{"compound": "germanium(IV) oxide", "system": "vanadium diffusing interstitially, α-quartz, q = +2, unpaired electrons: 3", "method": "RPA+ on HSE06's orbitals", "remark": "this method missed its lab check", "migration energy Em parallel to [0 0 1] [eV]": 0.27}
{"compound": "hafnium(IV) oxide", "system": "Cu diffusing interstitially, monoclinic, q = +1", "method": "RPA+ on HSE06's orbitals", "remark": "this method missed its lab check", "migration barrier in the (1 0 0) plane [eV]": 2.04}
{"compound": "lanthanum sesquioxide", "space_group": "P-3m1, no. 164", "system": "C diffusing interstitially, hexagonal, q = +4", "method": "r²SCAN", "remark": "The lowest form's or the saddle's largest moves, in the smaller cell and then in HSE06, add up to over 0.8 Å, so HSE06's value is less sure; At the lowest form, HSE06 distorts the whole of the smaller supercell about twice as far as r2SCAN does", "migration barrier in the (0 0 1) plane [eV]": 1.44, "upper limit on E_mig for 3D diffusion [eV]": 2.69}
{"compound": "wurtzite-derived Zn3WN4", "system": "Zn diffusing interstitially, ion charge: 2, path: the easiest", "method": "HSE06 on a learned potential's paths", "barrier height for migration [eV]": 0.33}
{"compound": "TiC", "space_group": "Fm-3m", "system": "Sn migration by the vacancy mechanism, rock-salt, on Ti's site, paired with a vacancy of Ti", "method": "r²SCAN", "remark": "The search reached its limit of time before it had tried every likely hop, so a lower path is likelier than usual; In r2SCAN the search met a form with two or more host atoms on other elements' sites, 4.6 eV under the path's top; The C atoms round a vacancy of Ti can bond to each other in many ways, of which a search meets only some", "3D migration barrier [eV]": 5.61}
{"compound": "tin(II) oxide", "space_group": "P4/nmm, no. 129", "system": "Br diffusing interstitially, tetragonal, q = -1", "method": "r²SCAN", "remark": "The lowest form's or the saddle's largest moves, in the smaller cell and then in HSE06, add up to over 0.8 Å, so HSE06's value is less sure", "migration barrier in the (0 0 1) plane [eV]": 0.22, "upper limit on E_mig for 3D diffusion [eV]": 1.39}
{"compound": "trizirconium tetranitride", "space_group": "Pnma, no. 62", "system": "v_N migration, ion charge: -3, path: the easiest", "method": "HSE06 on a learned potential's paths", "barrier height for migration [eV]": 1.56}
{"compound": "rock-salt dysprosium monoselenide", "system": "v_Se migration, path: the easiest", "method": "r2SCAN on a learned potential's paths", "barrier height for migration [eV]": 1.65}
{"compound": "hexagonal InGaO3", "space_group": "P6_3/mmc, no. 194", "system": "v_O migration, ion charge: -2, path: the easiest", "method": "r2SCAN on a learned potential's paths", "barrier height for migration [eV]": 1.35}
{"compound": "gallium sesquioxide", "space_group": "C2/m, no. 12", "system": "Cu diffusing interstitially, β-phase, q = +1", "method": "HSE", "E_mig along [0 1 0] [eV]": 0.16}
{"compound": "diindium trioxide", "space_group": "Ia-3, no. 206", "system": "Ge diffusing interstitially, bixbyite, q = +4", "method": "r²SCAN", "remark": "r2SCAN's barrier changed by -0.67 eV from the smaller supercell to the larger, so it may not be converged in the cell's size", "3D migration barrier [eV]": 1.12}
{"compound": "aluminium arsenide", "system": "diffusion of the S_As-v_As complex, zinc-blende, q = +2", "method": "r²SCAN", "remark": "The guest and the vacancy have formal charges of one sign, so they may repel, and be kept together only by the definition; this method missed its lab check", "3D migration barrier [eV]": 2.35}
{"compound": "calcium difluoride", "system": "Ni diffusing interstitially, fluorite-type, q = +2, unpaired electrons: 2", "method": "RPA+ on r2SCAN's orbitals", "remark": "this method missed its lab check", "3D migration barrier [eV]": 2.21}
{"compound": "carborundum", "system": "diffusion of the N_Si-v_Si complex, 4H, q = -2, unpaired electrons: 1", "method": "CCSD(T) embedded in RPA+", "remark": "The program warned of gap_may_close and lost_moment; The region's orbitals weren't clearly set apart from the rest in both structures, so the two regions may not be alike; this method missed its lab check", "migration barrier in the (0 0 1) plane [eV]": 6.27}
{"compound": "NiSi2", "space_group": "Fm-3m", "system": "C migration by the interstitial mechanism, fluorite-type", "method": "r²SCAN", "3D migration barrier [eV]": 0.57}
{"compound": "boron nitride", "space_group": "F-43m, no. 216", "system": "P diffusing interstitially, zinc-blende, q = -1", "method": "r²SCAN", "remark": "The r2SCAN search in the smaller supercell gave a path whose top lies 0.3 eV above this path's highest saddle in that same cell", "3D migration barrier [eV]": 5.47}